First-principles data

Task: estimate the r2SCAN result for TiMn4Sn [F-43m].
Answer: Mn–Mn nearest-neighbor distance 2.48 angstrom, minimum Mn–Sn interatomic distance 2.92 angstrom and minimum Ti–Mn interatomic distance 2.92 angstrom

Task: estimate the r2SCAN result for CaScPt2Zn [I-4m2].
Answer: Pt–Pt nearest-neighbor distance 2.63 angstrom, minimum Pt–Zn interatomic distance 2.65 angstrom, minimum Sc–Pt interatomic distance 2.65 angstrom and minimum Ca–Pt interatomic distance 3.18 angstrom

Task: estimate the r2SCAN result for A15 trivanadium silicide [Pm-3n].
Answer: V–V nearest-neighbor distance 2.34 angstrom and minimum V–Si interatomic distance 2.61 angstrom

Q: What does r2SCAN+rVV10 give for Mg4GeSe6 [Cc]?
A: The minimum Ge–Se interatomic distance is 2.31 angstrom and the minimum Mg–Se interatomic distance is 2.58 angstrom.

Task: estimate the r2SCAN result for Tl2HfTe3O12 [R-3m].
Answer: minimum Te–O interatomic distance 1.87 angstrom, minimum Hf–O interatomic distance 2.06 angstrom and minimum Tl–O interatomic distance 3.05 angstrom

Q: What does r2SCAN give for Ba8Ni2Au [C2/m]?
A: The minimum Ba–Ni interatomic distance is 2.99 angstrom and the minimum Ba–Au interatomic distance is 3.18 angstrom.

Q: What does r2SCAN+rVV10 give for NH4TlCl3 [P1]?
A: The minimum N–H interatomic distance is 1.03 angstrom, the minimum H–Cl interatomic distance is 2.23 angstrom and the minimum Tl–Cl interatomic distance is 2.51 angstrom.

Task: estimate the r2SCAN+U+rVV10 result for InTiVBr6 [C2].
Answer: minimum Ti–Br interatomic distance 2.59 angstrom, minimum V–Br interatomic distance 2.63 angstrom and minimum In–Br interatomic distance 3.18 angstrom

Task: estimate the r2SCAN result for Cu3SeS [Ama2].
Answer: minimum Cu–S interatomic distance 2.19 angstrom and minimum Cu–Se interatomic distance 2.38 angstrom

Task: estimate the r2SCAN+rVV10 result for NdHoGeCl2 [P3m1].
Answer: minimum Ho–Cl interatomic distance 2.81 angstrom, minimum Ho–Ge interatomic distance 2.86 angstrom and minimum Nd–Cl interatomic distance 2.89 angstrom

Q: What does r2SCAN+U give for RbMoF6 [Immm]?
A: The minimum Mo–F interatomic distance is 1.88 angstrom and the minimum Rb–F interatomic distance is 2.78 angstrom.

Q: What does r2SCAN give for Pr6Fe13Cd [I4/mcm]?
A: The Fe–Fe nearest-neighbor distance is 2.44 angstrom, the minimum Pr–Fe interatomic distance is 3.08 angstrom and the minimum Pr–Cd interatomic distance is 3.40 angstrom.

Task: estimate the r2SCAN result for LaY5In3 [P6_3/mcm].
Answer: minimum Y–In interatomic distance 3.09 angstrom, La–La nearest-neighbor distance 3.41 angstrom and Y–Y nearest-neighbor distance 3.41 angstrom

Task: estimate the r2SCAN result for Co4PdAl5 [P4/mmm].
Answer: minimum Co–Al interatomic distance 2.44 angstrom and minimum Pd–Al interatomic distance 2.63 angstrom

Q: What does r2SCAN+U give for Ra2CoReO6 [Fm-3m]?
A: The minimum Re–O interatomic distance is 1.93 angstrom, the minimum Co–O interatomic distance is 2.18 angstrom and the minimum Ra–O interatomic distance is 2.91 angstrom.

Q: What does r2SCAN+rVV10 give for FeTaSe4 [P2/m]?
A: The minimum Fe–Se interatomic distance is 2.52 angstrom and the minimum Ta–Se interatomic distance is 2.56 angstrom.

Q: What does r2SCAN give for Sc5In3 [Cmmm]?
A: The minimum Sc–In interatomic distance is 2.99 angstrom and the Sc–Sc nearest-neighbor distance is 3.12 angstrom.

Task: estimate the r2SCAN result for PdCr2S4 [Fd-3m].
Answer: minimum Pd–S interatomic distance 2.35 angstrom and minimum Cr–S interatomic distance 2.39 angstrom

Q: What does r2SCAN give for Nb4V2Si5 [Ibam]?
A: The minimum V–Si interatomic distance is 2.47 angstrom, the Si–Si nearest-neighbor distance is 2.49 angstrom and the minimum Nb–Si interatomic distance is 2.50 angstrom.

Task: estimate the r2SCAN result for Nb2Ni9Cu [P4/mmm].
Answer: minimum Nb–Ni interatomic distance 2.49 angstrom, minimum Ni–Cu interatomic distance 2.49 angstrom and Ni–Ni nearest-neighbor distance 2.49 angstrom

Task: estimate the r2SCAN result for FeCuP [P4/nmm].
Answer: minimum Fe–P interatomic distance 2.24 angstrom and minimum Cu–P interatomic distance 2.26 angstrom

Task: estimate the r2SCAN+rVV10 result for Rb3TiBr7 [Cm].
Answer: minimum Ti–Br interatomic distance 2.48 angstrom and minimum Rb–Br interatomic distance 3.35 angstrom

Task: estimate the r2SCAN+rVV10 result for Cs3HgCl5 [I4/mcm].
Answer: minimum Hg–Cl interatomic distance 2.50 angstrom and minimum Cs–Cl interatomic distance 3.34 angstrom

Q: What does r2SCAN+U+rVV10 give for MnVI6 [C2/m]?
A: The minimum V–I interatomic distance is 2.76 angstrom and the minimum Mn–I interatomic distance is 2.82 angstrom.